Cu on amorphous HfO2; r2SCAN meta-GGA (remark: a learned potential made the glass); work function of the parted electrode 4.28 eV; unrelaxed work of separation 1.30 J/m²
HfPt/ZrO₂; r2SCAN meta-GGA (remark: a learned potential made the glass); work function of the parted electrode 3.72 eV; unrelaxed work of separation 4.07 J/m²
CaPt/Al₂O₃; r2SCAN meta-GGA (remark: a learned potential made the glass); work function of the parted electrode 2.56 eV; unrelaxed work of separation 1.94 J/m²
TiSi₃/Al₂O₃; r2SCAN meta-GGA (remark: a learned potential made the glass); work function of the parted electrode 4.48 eV; unrelaxed work of separation 1.37 J/m²
Au₃Hf/ZrO₂; r2SCAN meta-GGA (remark: a learned potential made the glass); work function of the parted electrode 4.07 eV; unrelaxed work of separation 2.20 J/m²
AlRh on amorphous Al2O3; r2SCAN meta-GGA (remark: a learned potential made the glass); work function of the parted electrode 4.29 eV; unrelaxed work of separation 1.71 J/m²
WSi/Al₂O₃; r2SCAN meta-GGA (remark: a learned potential made the glass); work function of the parted electrode 4.68 eV; unrelaxed work of separation 1.25 J/m²
Mg₃Pt/HfO₂; r2SCAN meta-GGA (remark: a learned potential made the glass); work function of the parted electrode 3.41 eV